Computed values

Compound  Space group  Method  Average interband ε_2 from 800 to 2500 nm  Volume-normalized absorption cross-section of a small spherical particle in water, averaged over λ = 700–1350 nm [μm² per μm³]  Volume-normalized absorption cross-section of a small spherical particle in water, averaged over λ = 400–700 nm [μm² per μm³]
Hf8C4N3  No. 12  DFT-r2SCAN  27.5  7.5  21.4